How well do first-principles methods describe ThAu2Si2 (I4/mmm)?

Lattice constant c
- expt.: 10.347 Å (ThCr2Si2 type, annealed at 500 C, X-ray powder diffraction)
- calculated, r²SCAN: 10.09 Å

Lattice constant a
- expt.: 4.295 Å (ThCr2Si2 type, annealed at 500 C, X-ray powder diffraction)
- calculated, r²SCAN: 4.356 Å